DFT results

When the FeO + OH⁺ product channel in the gas-phase dissociation of FeO(OH)⁺ is calculated with ωB97M-V//ωB97X-D3(BJ) (remark: not checked against measurements; the double hybrid and the other functionals disagree), the dissociation energy at 0 K is 6.98 eV.
When an In atom (neighbours O at 2.00, 2.05 and 2.27 Å; H at 1.81 Å; nearest metal Zn at 3.25 Å; 1.81 Å from the defect) at an O vacancy holding two H (charge 0; as two H on metals; the missing O was bonded to 2 In and 1 Zn; nearest metals In at 2.0 Å, In at 2.1 Å, Zn at 2.2 Å, Ga at 2.9 Å and Zn at 3.3 Å) in amorphous InGaZnO₄ generated with a cooling rate of 3 K/ps is calculated with HSE06 on r2SCAN geometries (remark: such values missed their lab check, which had only other elements; a learned potential made the glass; the sign means little, as η is near 1), the quadrupole coupling C_Q of ¹¹⁵In is -374 MHz and the field-gradient asymmetry η is 0.91.
When the complex formed by a substitutional vanadium impurity at the Si site and F in an interstitial position in 4H-SiC (4H polytype, charge +2, Cs symmetry, atom: the defect's F, with 1 C and 1 V as neighbours) is calculated with DFT (r2SCAN), the bond angle C-F-V is 163 degrees.
We ran rev-vdW-DF2 on the reaction MoCp(CO)2(NO)* → MoCp(CO)(NO)* + CO* on Mo(110) precovered with 1.7 (Cp) per nm² (1.75 nm² cell) (remark: this method missed its lab check on clean surfaces' barriers) and found that its energy of the transition state relative to the gas-phase reactant is -5.81 eV.
When a freestanding corundum-type Al₂O₃ (α phase, R3̄c) nanosheet with (011̄2) faces and a thickness of 14 cation layers (indexing cell: 4.8 × 4.8 × 13.0 Å, adsorbates: none) is calculated with LDA on r2SCAN+rVV10 geometries (remark: not checked against measurements), the surface energy (mean of both faces) is 2.03 J/m², the energy relative to the bulk α (corundum, R-3c) phase is 220.1 meV per cation and the magnitude of the difference between its faces' vacuum levels is 0.00 eV.
When the m-HfO₂(1̄11)-supported Al_3 cluster (bare support) (lowest-energy geometry found, no chemical reaction with the support) is calculated with r2SCAN+rVV10 (remark: this method missed its lab check), the energy per atom relative to the bulk metal is 1.00 eV and the binding energy per atom against free atoms (positive if bound) is 2.74 eV.
When the conversion of H₂O₂ and In(OH)₂(AsH₂)(H₂O) to H₂O and In(OH)₂(OAsH₂)(H₂O) in an aqueous medium (pure water as a continuum only, non-dissociated solutes at 1 mol/L) is calculated with PBE0-D3(BJ)/SMD//B3LYP-D4 (remark: checked against only a few measurements), the Gibbs energy of reaction at 25 °C is -246.2 kJ/mol.
When a surface W atom (bonded to 10 W, and to Cl of the adsorbate; level with the adsorbate-free surface's top heavy atom; one of 9 alike) beside the adsorbed product of the step MoCl5 → MoCl4* + Cl* on pristine W(110) (surface concentration Γ = 0.88 nm⁻²) is calculated with RPBE ΔSCF on r2SCAN+rVV10 geometries (remark: its lab check passed, but had no case like this; the product may have lower forms), the core-level W 4f7/2 binding energy (from the Fermi level, calibrated to one measured line) is 31.21 eV and the core-level W 4f7/2 binding-energy shift (relative to the substrate's own line) is -0.19 eV.
We ran r2SCAN+rVV10 on the etch step *Zr + *OH + HF(g) → *Zr-F + H2O(g) (HF turning OH into H2O; once the site has reacted with 1 HF) on bare monoclinic ZrO2(001) (1.07 nm² cell) (remark: not checked against measurements; the surface is metastable, as it has a lower form) and found that its adsorption energy before reaction (negative if bound) is -0.93 eV, its reaction energy (from the separated reactants to the separated products) is 0.72 eV, its reaction energy (from the separated reactants to the separated products, at the best site found) is -0.18 eV and its reaction energy (from the separated reactants to the adsorbed products, before desorption) is -1.10 eV.
We ran hybrid DFT (HSE06) on a vacancy of O in hexagonal La2O3 (P-3m1) (on the O site with 6 La neighbours at a mean 2.73 Å, net spin 0 μB at charge +2 and 1 μB at charge +1, in a metastable form at charge +2) and found that its transition level above valence band (+2/+1) is 3.07 eV and its transition level below conduction band (+2/+1) is 2.17 eV.
We ran RPBE on r2SCAN+rVV10 geometries on lone cesium atom on a free-standing one-layer 1H-WSe₂ membrane with one vacant Se column (two Se atoms missing) (remark: the same calculation in r2SCAN+rVV10 missed its lab check) and found that its binding energy (at its deepest site, against the free atom, positive if bound) is 1.76 eV, its energy relative to the free atom (at the transition state for passing through) is 5.67 eV, its energy relative to an adatom on the pristine sheet (at its deepest site) is -1.13 eV and its energy relative to an adatom on the pristine sheet (at the transition state for passing through) is 6.30 eV.
We ran DFT (r2SCAN) on a Zn atom (bonded to 4 O; to 5 O without the defect; 2.10 Å from the defect) at an O vacancy (charge 0; the missing O was bonded to 2 In and 2 Zn; nearest metals In at 2.0 Å, Zn at 2.0 Å, Zn at 2.1 Å, In at 2.4 Å and Zn at 3.4 Å) in non-crystalline In-Zn oxide of metal composition In:Zn = 1:2 (remark: not checked against measurements; a learned potential made the glass; it may ionize in a larger cell; with the core hole its sign may differ) and found that its initial-state Zn 1s binding-energy shift (relative to its element's mean in the defect-free film) is 0.08 eV and its initial-state Zn 1s binding-energy shift (relative to the same atom without the defect) is 0.79 eV.